{"formula": "Al6 As5 Ga4 P2 Sb3", "sg": "C2", "xc": "GGA-PBEsol", "remark": "doubtful: it relaxed to a cell whose proportions differ from the given one's by over 8%", "volume [Å³ per atom]": 24.0}
{"formula": "As4 Ga7 N3", "sg": "R3", "case": "neutral vacant Ga site (Va_Ga) (site 3 of 3), simulation box of 42 atoms", "xc": "r2SCAN meta-GGA", "remark": "doubtful: the result may have an error that comes from the set-up or the analysis", "mean outward shift of the defect site's first shell of neighbours [Å]": 0.365}
{"formula": "C1 Nb6 P2", "sg": "C2/m", "case": "neutral vacant Nb site (Va_Nb) (15-fold site), 27-atom cell, μi = μi(pure element)", "xc": "GGA-PBEsol", "formation energy [eV]": 3.18}
{"formula": "Mo4 Si3 W1(101)", "sg": "I4/mcm", "case": "6.6 Å thick layer", "xc": "HSE06 hybrid DFT", "calculated band gap [eV]": 0.00}
{"formula": "Cd1 Hg1 Pb2 Se8 Sn4", "sg": "P2/m", "xc": "WC", "remark": "doubtful: it includes the strain energy of another functional's geometry", "formation energy [eV per atom]": -0.49}
{"formula": "Co1 Ge3 La1(100)", "sg": "I4mm", "case": "6.5 Å thick layer", "xc": "HSE06 hybrid DFT", "density of states within about 0.2 eV of the Fermi level [states/eV per atom]": 0.299}
{"formula": "Pd3 Se4", "sg": "R3̄m", "case": "neutral antisite Se on the Pd sublattice (Se_Pd) (next to 6 Se), in the palladium-rich limit, using a cell of 28 atoms", "xc": "rVV10", "formation energy [eV]": 1.81}
{"formula": "211 MAX phase Ta₂AlC", "case": "Pb on the Ta site (Pb_Ta), substitution level 1/16", "xc": "GGA-PBEsol", "density of states within about 0.4 eV of the Fermi level [states/eV per atom]": 0.347}